Calculated properties

Q: What does r²SCAN+rVV10 give for a shorted FeCAP made of (001)-oriented Pca21 Hf₀.₅Zr₀.₅O₂ and (111)-oriented, titanium-terminated TiN electrodes (8 cation planes thick, ordered alloy, at +2% biaxial strain, rock-salt TiN strained to fit the film, abrupt single-domain model, polarization counted from cubic fluorite, at the interface that the polarization points away from) (remark: not checked against measurements)?
A: The surface density of contacts between the film's O and the electrode's Ti is 21.8 per nm², the min. contact length (film O to electrode Ti) is 2.08 Å, the avg. contact length, film O to electrode Ti is 2.17 Å, the surface density of contacts between the film's Zr and the electrode's Ti is 12.1 per nm², the min. contact length (film Zr to electrode Ti) is 2.88 Å and the avg. contact length, film Zr to electrode Ti is 3.39 Å.